DFT results

## GdPtP, (11-20) film, about 10 Å thick, with La for the outermost Gd
HSE results
density of states within about 0.2 eV of the Fermi level: 0.202 states/eV per atom
spin polarisation near the Fermi level: 16.78 %
largest spin moment on one atom: 7.115 μB

## AuAg<sub>4</sub>In(100) surface (space group C2/m, no. 12), 17.3 Å thick film
r²SCAN results
density of states within about 0.2 eV of the Fermi level: 0.282 states/eV per atom

## Pd<sub>5</sub>Zn<sub>4</sub>Al (space group P4/mmm, no. 123)
HSE results
density of states within about 0.2 eV of the Fermi level: 0.255 states/eV per atom

## AuAl (space group P4/nmm), (001) surface, 5.3 Å film
WC results
remark: doubtful
density of states within about 0.2 eV of the Fermi level: 0.300 states/eV per atom

## CoNi2Al4 (space group R-3m), (0001) surface, 19.4 Å film
HISS results
density of states within about 0.2 eV of the Fermi level: 0.122 states/eV per atom

## Fr<sub>3</sub>Bi(110) surface (space group Fm-3m, no. 225), 6.6 Å thick film
BEEF-vdW results
remark: doubtful
density of states within about 0.2 eV of the Fermi level: 1.058 states/eV per atom

## MgZrPd<sub>2</sub>(110) surface (space group Fm-3m, no. 225), 9.2 Å thick film
HSE results
remark: doubtful
density of states within about 0.2 eV of the Fermi level: 0.541 states/eV per atom

## Au<sub>2</sub>Ag<sub>3</sub>(001) surface (space group Immm, no. 71), 14.3 Å thick film
GGA-PBEsol results
density of states within about 0.2 eV of the Fermi level: 0.269 states/eV per atom